Computed values

hybrid DFT (HSE06) predicts that B-site Fe in cubic BN (charge -1, spin 2, about D2d symmetry, nucleus: B with 4 N at 1.51 to 1.59 Å, 2.59 Å from the atom with the most spin, mean of 4 alike) (remark: in a test radical the isotropic part was over 25% off the all-electron value) has a principal ¹¹B hyperfine coupling constant of smallest magnitude of 1.18 MHz, a middle ¹¹B hyperfine tensor eigenvalue (ordered by magnitude) of 1.58 MHz, a largest-magnitude principal value of the ¹¹B hyperfine tensor of 5.23 MHz and a core contribution to A_iso(¹¹B) of -0.03 MHz.